Simulation summary

A neutral missing tin atom (v(Sn)) in Y4SnPTe2 in P2/m, #10 (32-atom cell, from the pure elements) was studied in r2SCAN, where its formation energy equals 2.58 eV.
gadolinium ditelluride (1 0 0) in P4/nmm, #129 (4.4 Å film) was studied in HSE06, where its ionization energy equals 5.81 eV.
indium dibromide (0 0 1) in Pnna, #52 (5.2 Å film) was studied in MS1 (remark: doubtful: it includes the strain energy of another functional's geometry), where its surface energy equals 0.03 J/m2.
Within HSE06, a bismuth substitutional on lanthanum (Bi(La)) in potassium lanthanum sulfide in R-3m, #166 (1 in 7) is found to have a lattice constant a of 4.259 Å, a lattice constant c of 22.06 Å, a mean distance from the doped site to its 6 nearest neighbours of 2.861 Å and a change in volume per atom of -0.961 %.
A neutral missing aluminum atom (v(Al)) (site 3 of 3) in La2Ag3GaAl4 in P-4m2, #115 (30-atom cell, from the pure elements) was studied in HSE06 (remark: doubtful: it includes the strain energy of another functional's geometry), where its formation energy equals 1.57 eV.
Within PBEsol, TiTcCoSn in F-43m, #216 is found to have a formation energy of -0.33 eV/atom.
Within r2SCAN+rVV10, a silicon substitutional on gallium (Si(Ga)) in In2GaTe3 in P-3m1, #164 (1 in 4) is found to have a density of states within about 0.4 eV of the Fermi level of 0.420 states/eV per atom.
Sr4Ru2CoNiSi4 in I-42m was studied in PBEsol, where its volume equals 22.9 Å³/atom.
Ag substituting for Mo (11-fold site) in MoAl4 in Cm (1 in 6) was studied in PBEsol, where its density of states within about 0.4 eV of the Fermi level equals 0.264 states/eV per atom.
RhSb3S8 in R-3m, #166 was studied in r2SCAN+D3(BJ), where its density of states within about 0.4 eV of the Fermi level equals 0.403 states/eV per atom.
Within r2SCAN+rVV10, Fe substituting for Os in OsClBr3 in Cc (1 in 6) is found to have a lattice constant a of 7.216 Å, a lattice constant b of 14.41 Å, a lattice constant c of 6.260 Å, a mean distance from the doped site to its 6 nearest neighbours of 2.556 Å and a change in volume per atom of 0.875 %.
Within HSE06, a (100) thin film of CaMgSb2 (about 9 Å thick ({100} on the underlying tetragonal axes), with Zn for the outermost Mg) is found to have a calculated smallest direct gap of 0.641 eV.
BaSr2FeO5 (0 1 0) in Immm, #71 (5.8 Å film) was studied in PBEsol+DMFT, where its largest lasting moment of a d shell in the paramagnet equals 3.809 μB and its largest instantaneous moment of a d shell equals 3.931 μB.
Within HSEsol, CrRu2 (1 0 0) in C2/m, #12 (18.5 Å film) is found to have a calculated band gap of 0.00 eV.
Ni4Cu4Zn in I4/mmm, #139 was studied in PBEsol, where its density of states within about 0.4 eV of the Fermi level equals 0.999 states/eV per atom.
Measurements on ZnO (wurtzite, P63mc) find a density of 5.7 g/cm³ (300 K). zinc oxide in I4/m, #87 was studied in HSE06, where its lattice constant a equals 8.238 Å, its lattice constant c equals 3.371 Å, its density equals 4.726 g/cm³, its mean distance to the nearest neighbour equals 1.912 Å and its shortest distance between two atoms equals 1.912 Å.
The (100) surface of Pd5Cu2Sb in I4/mmm (4.0 Å film) was studied in PBEsol+DMFT, where its largest lasting moment of a d shell in the paramagnet equals 0.024 μB, its largest instantaneous moment of a d shell equals 0.639 μB and its mass enhancement of the quasiparticles equals 1.030.
Within MACE-MPA-0 (machine-learned potential), Mg8Ag6Sn in R-3 is found to have a shear modulus (Hill average) of 21.16 GPa, a Young's modulus (Hill average) of 55.29 GPa, an elastic constant C11 of 73.93 GPa, an elastic constant C12 of 37.85 GPa, an elastic constant C13 of 27.65 GPa and an elastic constant C33 of 95.35 GPa.
In the lab, V2O5 (Pmmn) shows a band gap of 2.2 eV (indirect). Within PBEsol, beta-V2O5 in P21/m is found to have a calculated widest gap near the Fermi level of 1.359 eV and a calculated gap between filled and empty levels of 1.359 eV.
A neutral missing sulfur atom (v(S)) (site 6 of 6) in Mo3SnS6Se2 in P3m1, #156 (36-atom cell) was studied in SG4, where its density of states within about 0.4 eV of the Fermi level equals 0.140 states/eV per atom.
A neutral missing cesium atom (v(Cs)) (next to 2 As, 4 Ca, 4 Cs and 4 P) in Cs2Ca2PAs in P4mm, #99 (48-atom cell, from the pure elements) was studied in HSE06 (remark: doubtful: it includes the strain energy of another functional's geometry), where its formation energy equals 2.02 eV.
Within r2SCAN, Pd4In3Al in P4/mmm is found to have a density of states within about 0.2 eV of the Fermi level of 0.309 states/eV per atom.
The (001) surface of Hf6CuZn5 in Immm (6.9 Å film) was studied in HSE06 (remark: doubtful: it includes the strain energy of another functional's geometry), where its surface energy equals 1.88 J/m2.
Within HSE06, a sodium substitutional on aluminum (Na(Al)) in calcium titanate-type magnesium aluminate (8.33% Na) is found to have a calculated widest gap near the Fermi level of 5.620 eV, a calculated gap between filled and empty levels of 0.946 eV, a net spin moment of the cell of 2 μB and a largest spin moment on one atom of 0.665 μB.
Within rev-vdW-DF2, a neutral missing sulfur atom (v(S)) (site 1 of 3) in TaMoS3Se in P-3m1, #164 (36-atom cell) is found to have a density of states within about 0.4 eV of the Fermi level of 0.435 states/eV per atom.
Within DD-RSH-CAM, a hafnium substitutional on yttrium (Hf(Y)) in NaYPO4F in C2/m, #12 (1 in 4) is found to have a calculated widest gap near the Fermi level of 6.338 eV, a calculated gap between filled and empty levels of 3.490 eV and a net spin moment of the cell of 1 μB.
Within r2SCAN+rVV10, a titanium substitutional on bismuth (Ti(Bi)) in Li2AgBiCl6 in R3, #146 (1 in 4) is found to have a net spin moment of the cell of 1 μB and a largest spin moment on one atom of 0.885 μB.
A neutral missing tantalum atom (v(Ta)) (site 2 of 3) in Ta5Ru6Pt in C2/m, #12 (24-atom cell) was studied in r2SCAN, where its density of states within about 0.4 eV of the Fermi level equals 0.583 states/eV per atom.
An oxygen substitutional on nitrogen (O(N)) in U2N2Te in I4/mmm, #139 (1 in 10) was studied in LDA (remark: doubtful: it includes the strain energy of another functional's geometry), where its substitution energy equals -2.28 eV.
When H4NCl (cubic, Pm-3m) is measured, the refractive index is 1.6426 (single crystal, at 589.3 nm, 298 K). CsCl-type H4NCl in P-43m, #215 was studied in HSE06+BSE, where its binding energy of the lowest direct exciton equals 0.677 eV, its energy of the lowest bright exciton equals 5.768 eV and its refractive index at 589 nm with excitons equals 1.789.
The (10-10) surface of MgIr2 in P63/mmc (8.9 Å film) was studied in HSE06 (remark: doubtful: it includes the strain energy of another functional's geometry), where its surface energy equals 1.91 J/m2.
A neutral hydrogen interstitial (H(i)) in CrCo2Zn2 in I4/mmm, #139 (25-atom cell, from the pure elements) was studied in SevenNet-0 (machine-learned potential), where its formation energy equals -0.20 eV.